Calculated properties

With HSE06, we obtain for a nitrogen dopant on a boron site (site 1 of 3) in yttrium tetraboride [P4/mbm] (1 in 32) a density of states N(E) averaged over approximately EF ± 0.4 eV of 0.110 states/eV per atom. With r²SCAN+SOC, we obtain for an aluminum dopant on a silicon site (site 1 of 2) in CaLaAgSi3 [Fmmm] (1 in 12) a density of states N(E) averaged over approximately EF ± 0.4 eV of 0.339 states/eV per atom. Calculations on a neutral Nb vacancy (next to 6 N) in Nb2CN [P-6m2] (32-atom cell) with LAK yield a density of states N(E) averaged over approximately EF ± 0.4 eV of 0.381 states/eV per atom. Calculations on layered perovskite distrontium ruthenate with N12 yield a density of states N(E) averaged over approximately EF ± 0.4 eV of 0.499 states/eV per atom. With PBEsol, we obtain for an oxygen dopant on a nitrogen site in V4N2PAs [P-6m2] (1 in 8) a density of states N(E) averaged over approximately EF ± 0.4 eV of 0.748 states/eV per atom. With r²SCAN+SOC, we obtain for Y2TeSe [R3m] (remark: doubtful: the average over energy may be far from the value at the Fermi level itself, and can even change the other way) a density of states N(E) averaged over approximately EF ± 0.4 eV of 0.339 states/eV per atom. Calculations on La2Pt3InGa4 [P-4m2] with r2SCAN yield a density of states N(E) averaged over approximately EF ± 0.4 eV of 0.527 states/eV per atom. With LDA, we obtain for neutral germanium on the nickel site (next to 2 Ge, 4 Ni and 4 Si) in Ni3GeSi2 [P21/m] (24-atom cell) a density of states N(E) averaged over approximately EF ± 0.4 eV of 0.373 states/eV per atom.